## isolated Cu adatom on 2 ML of pseudomorphic Re on Ru(0001)
DFT-PBEsol results
remark: not checked against measurements; the added element's arrangement is assumed
hopping diffusion barrier in the easiest direction: 0.156 eV

## gas-phase dissociative ionization e⁻ + Cu(NEt2) → Cu⁺ + NEt2 + 2 e⁻
PBE0-D3(BJ)//ωB97X-D3(BJ) results
remark: not checked against measurements
thermochemical threshold energy at 0 K: 9.79 eV

## diamond cubic Si in Fd-3m, In on Si's site next to Zn on Si's site, charge 0, spin 1/2, about Cs symmetry, nucleus: Si with 3 Si at 2.33 to 2.37 Å and 1 Zn at 2.38 Å, with the most spin, mean of 2 alike
DFT-HSE06 results
remark: the cell is far too small for this state; the isotropic part lacks core polarization
isotropic ²⁹Si hyperfine coupling a: -35.2 MHz
axial ²⁹Si hyperfine coupling b (A∥ = a + 2b): -16.4 MHz

## Si DB with Si_2O backbonding near the HfO2/Si(001) interface, 0.6 Å into the Si from interface 2, the lower (001) face of Si against HfO2, total charge 0, reaction: Si-H → bare Si + H in a nearby bond
RPBE results
remark: one path at one site in one model; the same calculation in HSE06 missed its lab check
forward barrier: 2.43 eV
reverse barrier: 0.41 eV
reaction energy (final less initial state): 2.02 eV

## CdI2-type hafnium disulfide, Zn substituting for Hf (Zn_Hf)
r2SCAN+rVV10 results
Bader charge of the Zn atom (defect charge 0): 0.95 e
Bader charge of the Zn atom (defect charge -2): 1.04 e

## the gas-phase dissociation BMe(OH)2 → B(OH)2 + CH3
r2SCAN-D4//ωB97X-D3(BJ) results
remark: not checked against measurements
bond dissociation energy at 0 K: 4.15 eV

## Si(111)–SiO2 interface, O vacancy (charge 0; 5.1 Å into the amorphous SiO2 from the interface; nearest its centre are Si at 1.3 Å, Si at 1.4 Å and O at 2.3 Å) in a stack
PBEsol on HSE06 geometries results
remark: atoms' shifts narrowly missed their lab check; one small model of the interface
initial-state Si 2p binding-energy shift caused by the defect (one atom 1.3 Å from the defect's centre): -0.09 eV
initial-state Si 2p binding-energy shift caused by the defect (one atom 1.4 Å from the defect's centre): -0.14 eV
initial-state O 1s binding-energy shift caused by the defect (one atom 2.3 Å from the defect's centre): 0.07 eV
initial-state O 1s binding-energy shift caused by the defect (one atom 2.4 Å from the defect's centre, the lower in value of 2 sorts there): 0.02 eV
initial-state O 1s binding-energy shift caused by the defect (one atom 2.4 Å from the defect's centre, the higher in value of 2 sorts there): 0.11 eV
initial-state O 1s binding-energy shift caused by the defect (one atom 2.5 Å from the defect's centre, the lower in value of 2 sorts there): -0.05 eV

## Zr2Al2O7 in the amorphous state, reaction Al-O + H2O → Al-OH + H-O of one molecule with one Al-O bond, attack on Al with 5 O ligands, at one bond of length 1.81 Å selected for a low TS, leaving O attached to 1 Al and 2 Zr at 101° and 125° relative to the bond
r2SCAN on r2SCAN+rVV10 geometries results
remark: the same calculation in r2SCAN+rVV10 missed its lab check on reaction energies; a learned potential made the glass; other bonds change too; the search is unsure in glasses with a metal; the attacked bond doesn't fully break
reaction energy (from the free gas and the empty glass, negative if favourable): 0.09 eV

## Pd_5 on clean α-Al2O3(0001), energetically best arrangement flat on the substrate
r2SCAN+rVV10 results
remark: the flat form isn't level
shortest Pd-Pd distance within the cluster: 2.51 Å
shortest distance to a surface O atom: 2.17 Å
net Bader charge on the cluster: -0.29 e
net Hirshfeld spin moment on the cluster: 1.8 μB
adhesion energy against the free cluster frozen in this shape (positive if bound): 5.29 eV

## gaseous P(vinyl)2⁻, singlet, anion of: divinylphosphorus
ωB97X-D3(BJ) results
P-C distance (center to ligand): 1.792 Å
C-P-C angle: 99 degrees

## In-Ga-Zn oxide (amorphous, 2:1:3 metal atomic ratio), O atom (bonded to 3 In and 1 Ga; 3.94 Å from the defect) at an O vacancy holding one H (charge -1; as H on metal; the missing O was bonded to 2 In and 1 Zn; nearest metals Zn at 1.8 Å, In at 2.1 Å, In at 2.3 Å, In at 3.3 Å and In at 3.4 Å)
DFT-r2SCAN results
remark: not checked against measurements; a learned potential made the glass; metals trap two of the electrons, and in HSE06 such forms are almost never as stable as charge +1; includes a lasting rearrangement of the glass; without the cell's charged background, about 0.2 eV higher per unit of positive charge; with the core hole its sign may differ
initial-state O 1s binding-energy shift (relative to its element's mean in the defect-free film): -0.17 eV
initial-state O 1s binding-energy shift (relative to the same atom without the defect): 0.05 eV

## iridium in Fm-3m, #225, N interstitial (N_i), lowest-energy site, N coordinated by 4 Ir, relative to gas-phase N2
r2SCAN+rVV10 on rescaled r2SCAN geometries results
remark: the same calculation in r2SCAN missed its lab check on heats of solution
solution energy (without zero-point energy): 2.90 eV
solution energy (with zero-point energy from r2SCAN): 2.96 eV